Calculated properties

PBE run on orthorhombic PbGe₇ [Pmm2] finished: volume = 26.1 Å³ per atom
PBE run on RuCo [C2/m], +0.75% uniaxial strain along [010] finished: longest distance from Co to its first shell of neighbours = 2.667 Å, mean transverse strain = -0.212 %
LDA run on rhombohedral Ag₂I₃ [R3̄c], at 3 GPa (remark: doubtful: it relaxed to a cell whose proportions differ from the given one's by over 8%) finished: volume = 27.4 Å³ per atom
PBE0@PBE run on orthorhombic InAl₃P₂As₂ [Pmm2] finished: computed smallest direct gap = 2.677 eV
LDA run on Pb2TiMnO6 [P4/mmm] finished: energy of formation = -2.19 eV per atom
PBE+U run on orthorhombic RbFeHfF₇ [Cmcm] finished: volume = 15.3 Å³ per atom
B3LYP run on trigonal InGa₃TeSe₃ [P3m1], ε = +3% along [112̄0], all other strain components zero (remark: doubtful: the step to a band edge, which was taken from another method's bands, may not hold here) finished: computed smallest direct gap = 0.778 eV
vdW-DF-C09 run on orthorhombic dicobalt phosphide [Pnma] (remark: doubtful) finished: density of states within about 0.4 eV of the Fermi level = 0.924 states/eV per atom